{"compound": "otherwise uncovered (110) surface of InSb", "system": "reaction Cl* + H* → HCl(g) (recombinative desorption) at two bonded surface atoms (In-Cl and Sb-H), 1.80 nm² cell", "method": "r2SCAN+rVV10", "remark": "this method missed its lab check on barriers", "energy barrier [eV]": 1.11, "ΔE‡_rev (adsorbed products) [eV]": 0.58}